Relaxed structures from a DFT study of Os on Si's site in SiO2 (P3221)

They can include metastable forms, forms that only their symmetry keeps from distorting, and reference structures, such as a clean host or a free molecule. Many lattices were held, and may come from another functional. Learned potentials proposed many of the starting structures, and made any amorphous part.

A supercell with the defect (96 O, 1 Os and 47 Si atoms, charge +2), relaxed in HSE06:
144
Lattice="-12.2981 4.2602 0 -2.4596 -12.7805 0 7.3788 4.2602 10.8321" pbc="T T T"
Si -3.587 -6.271 0.006
Si -10.992 -2.013 0.031
Si -6.094 -2.019 0.02
Si -1.153 -2.007 0.003
Si -8.573 2.256 0.026
Si -5.952 -10.634 0.07
Si -8.577 -6.213 0.154
O -7.046 -6.1 0.569
O -11.951 -5.987 0.61
O -7.072 2.482 0.596
O -4.527 -10.362 0.69
O -2.146 -6.037 0.669
O -9.535 -1.739 0.66
O -4.64 -1.745 0.653
O -12.005 2.51 0.664
O -4.611 -6.798 1.143
O -2.175 -2.507 1.144
O -4.627 1.823 1.125
O -2.068 -11.058 1.171
O -11.987 -2.505 1.201
O -7.1 -2.534 1.173
O -9.542 1.813 1.226
O -9.533 -6.605 1.35
Si -6.054 -6.553 1.795
Si -1.147 -6.53 1.837
Si -8.549 -2.262 1.824
Si -3.623 -2.263 1.798
Si -11.016 2.03 1.842
Si -6.097 2 1.791
Si -3.505 -10.867 1.854
Si -11.064 -6.444 1.871
O -11.549 -7.864 2.434
O -6.62 -7.924 2.416
O -9.108 -3.643 2.446
O -4.157 -3.644 2.428
O -6.569 0.595 2.402
O -1.673 -7.907 2.488
O 0.771 -3.615 2.483
O -1.604 0.539 2.465
O -6.047 -5.398 2.907
O -6.03 3.119 2.943
O -3.476 -9.749 3.001
O -1.079 -5.409 2.997
O -11.051 -5.333 3.031
O -3.53 -1.155 2.969
O -8.454 -1.149 2.987
O 1.344 -1.113 3.006
Si -7.543 -8.532 3.604
Si -2.619 -8.544 3.626
Si -5.112 -4.26 3.568
Si -0.164 -4.251 3.627
Si -10.027 -4.241 3.636
Si -7.495 -0.005 3.587
Si -2.589 -0.026 3.619
Si -9.999 4.29 3.612
O -8.469 -7.387 4.245
O -3.667 -7.449 4.183
O -6.056 -3.135 4.219
O -3.519 1.142 4.217
O -8.405 1.172 4.205
O -10.924 -3.079 4.298
O -1.123 -3.133 4.285
O 1.379 1.178 4.262
O -4.19 -4.916 4.722
O -6.554 -0.611 4.747
O -4.141 3.622 4.746
O -9.019 3.678 4.742
O -1.707 -9.097 4.846
O -9.081 -4.893 4.764
O 0.771 -4.834 4.818
O -1.683 -0.626 4.817
Si -3.715 -6.321 5.327
Si -8.438 2.305 5.343
Si -8.55 -6.271 5.409
Si 1.329 -6.211 5.431
Si -6.07 -2.011 5.377
Si -1.174 -2.012 5.433
Si -3.599 2.25 5.391
Si 1.298 2.28 5.435
O -2.196 -6.154 5.886
O -4.588 -1.832 5.983
O -7 2.526 6.011
O -2.139 2.502 6.02
O -7.097 -6.027 6.056
O 0.305 -1.817 6.075
O -9.535 -1.709 6.101
O 2.747 2.533 6.084
O 2.851 -2.452 6.522
O -4.636 -6.768 6.564
O 0.308 -6.688 6.623
O -7.061 -2.473 6.565
O -4.577 1.742 6.573
O 0.307 1.733 6.586
O -7.096 6.005 6.568
O -2.122 -2.489 6.653
Si -1.219 -6.572 7.054
Si 1.429 -2.155 7.139
Si -6.093 -6.522 7.218
Si -3.631 -2.263 7.198
Si -8.504 -2.243 7.227
Si -6.037 2.003 7.203
Si -1.155 2.016 7.197
Si 3.759 2.004 7.223
O 1.038 -3.709 7.804
O -6.588 0.628 7.842
O -9.032 -3.632 7.85
O -4.095 -3.646 7.877
O 3.223 0.627 7.872
O -1.69 0.657 7.875
O -4.126 4.879 7.874
O -1.664 -7.735 8.021
O -1.252 -5.076 7.961
O -3.617 -1.1 8.317
O -1.066 3.177 8.313
O -6.004 -5.389 8.364
O 3.848 -5.397 8.402
O 1.412 -1.182 8.401
O -5.996 3.116 8.368
O 3.841 3.129 8.381
Si 2.346 -8.532 9.004
Si -5.065 -4.262 9.015
Os -0.111 -4.265 9.025
Si -7.497 0.011 9.021
Si -2.641 -0.012 8.982
Si -5.061 4.25 9.028
Si 2.331 0.005 9.057
Si -0.187 4.273 9.074
O 1.41 -7.349 9.643
O -5.979 -3.102 9.649
O 3.846 -3.116 9.661
O 1.358 1.106 9.701
O -5.989 5.397 9.675
O -1.161 5.366 9.729
O -3.516 1.076 9.755
O -1.654 -0.797 10.02
O -1.249 -3.457 10.098
O -4.123 -4.886 10.173
O 1.05 -4.816 10.237
O -6.582 -0.611 10.194
O 3.261 -0.627 10.205
O -4.136 3.603 10.18
O 0.759 3.614 10.192
O 5.709 3.644 10.19
Si -6.037 -1.991 10.815
